DFT results

When trigonal MoW$_{3}$Se$_{2}$Te$_{6}$ (P3m1) ([1-100] axis strained uniaxially by +2.4%) is calculated with rVV10, the elastic strain energy is 5.295 meV atom⁻¹ and the stress along the uniaxial loading direction (positive for tension) is 2.757 GPa.
We ran PBEsol on cubic Zn$_{6}$Cu (Fm-3m) (remark: without LO-TO splitting) and found that its highest-frequency Γ mode without LO–TO splitting is 246 cm^-1.
We ran LDA on tetragonal Au$_{3}$Sc$_{2}$Ca (P4/mmm) and found that its electronic DOS in a window of about ±0.2 eV centered on the Fermi energy is 0.668 states/eV per atom.
We ran HSE06 on cubic Sn$_{4}$Mn (Im-3m) and found that its electronic DOS in a window of about ±0.2 eV centered on the Fermi energy is 0.369 states/eV per atom, its near-E$_{F}$ spin polarization is 26.52 %, its Voigt–Reuss–Hill shear modulus is 26.93 GPa, its polycrystalline Young's modulus (Hill) is 68.44 GPa, its C$_{11}$ is 85.73 GPa and its C$_{12}$ is 31.75 GPa.
When Ga5As2Sb3 (Imm2) (on the lattice of Al5As2Sb3) is calculated with PET-OMat-S (machine-learned potential), the softest optical mode frequency at q = 0 (negative if unstable) is 46.03 cm^-1.
We ran HSE06 on inverse spinel SnMg$_{2}$O$_{4}$ (Imma) and found that its calculated direct band gap is 4.478 eV.
We ran HSE06+D3(BJ) on monoclinic ScBr$_{2}$I (C2/m) (at 2 gigapascals) and found that its calculated bandgap energy is 2.7 eV.
When InBiO2 (R-3m) is calculated with SG4, the volume is 17 Å^3/atom.
We ran r2SCAN on orthorhombic AgRb$_{3}$O$_{2}$ (Ibam) (remark: without LO-TO splitting) and found that its highest-frequency Γ mode without LO–TO splitting is 423 cm^-1.
When ScAlN2 (Pmc21) is calculated with SCAN+rVV10 (remark: doubtful: it relaxed to a cell whose proportions differ from the given one's by over 8%), the calculated bandgap energy is 3.1 eV.
When monoclinic SnZn$_{2}$Te$_{2}$Se$_{2}$ (P2) is calculated with HISS, the calculated bandgap energy is 0.9 eV.
When tetragonal SnNi$_{5}$Sb (P4/mmm) is calculated with r2SCAN, the volume is 14 Å^3/atom.